DFT results

rev-vdW-DF2 run on low-cristobalite SiO2(101) (single-silanol coverage: 4.9 nm⁻²), band of the bend of OH bonded to Si (the 2nd highest in wavenumber of 3 such; one mode per cell) at the reacting site after the step O-H* + SiMe2(NMe2)2 → O-SiMe(NMe2)2* + CH4, cell area 1.6 nm² (remark: not checked against measurements; the product may have lower forms) finished: infrared intensity per cell for polarization perpendicular to the surface = 5.8 km/mol
r2SCAN+rVV10 run on β-phase Si3N4 (0001) surface with areal densities of 6.0 NH2/nm² and 6.0 NH/nm², band of the C-C stretch of CH bonded to two C and Hf (mixed with the skeletal bend at Hf bonded to five C and three N; the lower in wavenumber of 2 such; one mode per cell) at the reacting site after the step N-H* + HfCp(NMe2)3 → N-Hf(C5H5)(NMe2)2* + HNMe2, cell area 1.5 nm² (remark: not checked against measurements; the product may have lower forms) finished: infrared intensity per cell for polarization perpendicular to the surface = 0.5 km/mol
r2SCAN+rVV10 run on Si(100)-(2×1), with one H on each dimer atom, band of the symmetric C-H stretch of CH3 bonded to C (one mode per cell) at the reacting site after the step Si-H* + Hf(NEtMe)4 → Si-NEtMe* + HfH(NEtMe)3, 1.2 nm² cell (remark: not checked against measurements; this method's intensities are noisy on Si and Ge, and weak ones by twofold or more; the product may have lower forms) finished: infrared intensity per cell for polarization perpendicular to the surface = 7.5 km/mol
r2SCAN+rVV10 run on hydroxylated (0001) surface of hexagonal La2O3 with 10.0 OH groups per square nanometer, band of the O-H stretch of weakly hydrogen-bonded OH bonded to three La (one mode per cell), cell area 1.2 nm² (remark: not checked against measurements; one of several forms of this termination) finished: infrared intensity per cell for polarization perpendicular to the surface = 6.2 km/mol